Simulation summary

formula & symmetry & system & theory & mean nearest-neighbour distance [Å] & slab thickness d between the centres of the outermost atoms [Å] & minimum nearest-neighbour distance [Å] \\
\hline
SrNi$_{4}$Ga$_{2}$ (101) surface & I4/mcm & d$_{slab}$ = 7.9 Å & r²SCAN & 2.434 & 7.069 & 2.274 \\
CaNiIn$_{2}$ (001) surface & Cmcm & d$_{slab}$ = 15.0 Å & r²SCAN & 2.699 & 14.18 & 2.620 \\
Y$_{3}$Ir (100) surface & Pnma & d$_{slab}$ = 10.7 Å & r²SCAN & 2.763 & 9.951 & 2.614 \\
Cd5S3Te2 & Imm2 & (100) surface, 4.3 Å film & HSE06 & 2.526 & 3.164 & 2.458 \\